Simulation summary

Calculations on EuGe2-type strontium digermanide with hybrid DFT (HSE06) yield a computed band gap of 0.0 eV.
Calculations on Sm2O3 [C2/m] with BEEF-vdW (remark: 4f levels left out) yield a computed band gap of 3.8 eV. Experiment gives Sm2O3 (B-form, C2/m) an optical gap of 5.04 eV (film, 298 K, UV absorption edge).